DFT results

compound	case	method	remark	standard deviation over sites of the formation energy (charge -1) [eV]
H_i in amorphous InGaZnO4 with a low mass density of 5.53 g/cm³	EF at the CBM, referenced to ½H2	HSE06 (relaxed in HSE06)	a learned potential made the glass; not checked against measurements; some of its traps are shallow in r2SCAN, and may ionise in a larger cell	0.37